According to r2SCAN molecular dynamics, one impact of a neutral 50 eV Ar atom on p(2×2)-reconstructed Si(100) (initially bare, buckled dimers) after an uptake of 13.5 F atoms nm⁻² (incident along the normal, on a line that passes 1.99 Å from F 0.9 Å above the top and 1.23 Å from F 0.2 Å below the top, slab at 0 K) (remark: not checked against measurements; a longer run might end differently; one trajectory, not a mean) has a relaxed depth of the Ar that stays below the host's highest atom, negative above it of -2.2 Å, a distance from the Ar that stays to the nearest F atom (after relaxing) of 3.30 Å, a post-relaxation number of broken bonds between the remaining slab atoms of 2 and a N_new, new bonds in the slab between remaining atoms after relaxing of 2.